Computed values

Na2TaNbO6 (P4/mmm, tetragonal) by PBEsol → shear modulus (Hill average) 112.3 GPa, Young's modulus (Hill average) 283.8 GPa, elastic constant C11 341.8 GPa, elastic constant C12 186.3 GPa, elastic constant C13 73.35 GPa, elastic constant C33 455.9 GPa
ScIn3O6 (R3, rhombohedral) by SevenNet-0+D3(BJ) (machine-learned potential) → shear modulus (Hill average) 57.00 GPa, Young's modulus (Hill average) 152.9 GPa, elastic constant C11 260.9 GPa, elastic constant C12 146.1 GPa, elastic constant C13 114.9 GPa, elastic constant C33 197.4 GPa